Within revPBE, VTiSiGe (No. 25) is found to have a calculated band gap of 0.00 eV. Within HSE06@PBE, WMoTe4 (Cm) is found to have a calculated band gap of 1.06 eV. InCuBr4 (No. 12) (on the lattice of CuGaBr4) was studied in WC, where its calculated band gap equals 0.36 eV. NaLi3H4 (Pmmm) was studied in PBEsol+SOC, where its calculated band gap equals 3.12 eV. Within MS2, Na3ScF2Cl4 (I4/mmm) (on the lattice of Na3ScF2Br4) is found to have a calculated band gap of 4.62 eV. Within HSE06@PBE, Cd4SeS3 (P-43m) is found to have a calculated band gap of 1.82 eV. Within PBE0@PBE, α-GaLiO2 is found to have a calculated band gap of 6.47 eV. When GaLiO2 (orthorhombic, Pna21) is measured, the band gap is 5.6 eV. Ti3SiGe4 (P3m1) (on the lattice of Sn3SiGe4) was studied in MS2, where its calculated band gap equals 0.23 eV.